Computed values

With r2SCAN+rVV10, we obtain for CuSCO<sub>3</sub>F<sub>3</sub> [R-3] (remark: doubtful: it includes the strain energy of another functional's geometry) a ΔH<sub>f</sub> of -1.33 eV/atom. Calculations on LaNi2Ag3 [P6/mmm] with BLYP yield a ΔH<sub>f</sub> of -0.15 eV/atom. With HSE06+D3(BJ), we obtain for Zr<sub>2</sub>S<sub>3</sub>Te [P3m1] a calculated band-gap energy of 0.00 eV. Calculations on SrSnO3 [R-3] with GGA-PBEsol yield an elastic stiffness coefficient c<sub>33</sub> of 155.0 GPa, an elastic stiffness coefficient c<sub>44</sub> of 46.80 GPa, a ν<sub>H</sub> of 0.325, an isotropic aggregate V<sub>P</sub> of 5.614 km s⁻¹, a shear sound speed (polycrystalline) of 2.861 km s⁻¹ and a Θ<sub>D</sub> (elastic) of 389.6 K. Calculations on NaBiSe<sub>2</sub> [R3m] with rSCAN yield a m<sub>h</sub>* (harmonic average over directions) of 0.761 m₀. With rev-vdW-DF2, we obtain for Pd<sub>3</sub>Cu [Pm-3m] a minimum optical phonon frequency ω<sub>min</sub> at the Γ point (imaginary modes negative) of 148.5 cm-1. With DFT-LDA, we obtain for SnGe<sub>2</sub>N<sub>4</sub> [Imma] a calculated lowest direct bandgap of 0.837 eV. Calculations on ZnCdO2 [P-6m2] with OFR2 (remark: doubtful: the cell and its end members may not have kept one structure) yield a formation energy referenced to the P63/mmc phases of CdO and ZnO of 121.1 meV per atom. With HSE, we obtain for HgZn<sub>3</sub>Te<sub>4</sub> [R3m] a unit-cell parameter a of 4.417 Å, a unit-cell edge length c of 43.39 Å, a ρ<sub>calc</sub> of 6.164 g/cm³ and a mean distance to the closest neighbouring atom of 2.680 Å. With r²SCAN, we obtain for SnGe3 [P-4m2] a density of electronic states g(E) within roughly 0.2 eV on either side of the Fermi level of 0.032 states/eV per atom. With HISS, we obtain for Co<sub>2</sub>AlSi [Fm-3m] (+0.8% biaxial strain parallel to (110)) a volume per atom of 10.8 Å³/atom. With GGA-PBEsol, we obtain for MgAs2 [I4122] (+3.6% shear strain between [110] and [001]) a calculated lowest direct bandgap of 0.706 eV. Calculations on silicon carbide (SiC) [Imm2] (+3% (001) biaxial strain, out-of-plane dimension fixed) with GGA-PBEsol yield an elastic strain energy of 31.93 meV per atom and a ⟨σ<sub>∥</sub>⟩ (tension positive) of 14.25 GPa. Calculations on AgNaSn<sub>2</sub>Br<sub>6</sub> [R3] with GGA-PBEsol yield a volume per atom of 31.2 Å³/atom. With r²SCAN, we obtain for Zr4PtCu [Cmmm] a volume per atom of 19.7 Å³/atom. Calculations on Ca<sub>3</sub>YLu<sub>2</sub>Ni<sub>6</sub> [Cmmm] with r²SCAN yield a volume per atom of 19.0 Å³/atom.